Crystal  Space group  System  Theory  Energy relative to the unstrained structure [meV per atom]  Mean in-plane stress σ∥ (positive = tensile) [GPa]
HfTiZr2O8  P-1, #2  +1.5% biaxial strain in the (001) plane  DFT (r2SCAN)  5.621  5.117